First-principles data

wurtzite GaN (space group P63mc), B on Ga's site next to interstitial N, charge +1, Cs symmetry, local vibrational mode: the 5th highest of 8, in a phonon gap
functional: r²SCAN
share of the mode's kinetic energy (on an N 1.65 Å from the defect's B): 0.27
share of the mode's kinetic energy (on the defect's N): 0.18
share of the mode's kinetic energy (on an N 1.60 Å from the defect's B): 0.15
share of the mode's kinetic energy (on an N 1.61 Å from the defect's B): 0.15
share of the mode's kinetic energy (on an N 1.27 Å from the defect's N): 0.07
share of the mode's kinetic energy (on the defect's B): 0.07

4H-carborundum (space group P6$_3$mc), vanadium at the Si position complexed with Mg at the Si position, 4H polytype, charge +1, Cs symmetry, local vibrational mode: the highest of 4, mostly of atoms other than the defect's Mg, in a phonon gap
functional: r²SCAN
share of the mode's kinetic energy (on a C 2.09 Å from the defect's Mg): 0.32
share of the mode's kinetic energy (on a C 2.11 Å from the defect's Mg): 0.28
share of the mode's kinetic energy (on the defect's Mg): 0.07
share of the mode's kinetic energy (on a nearby C): 0.03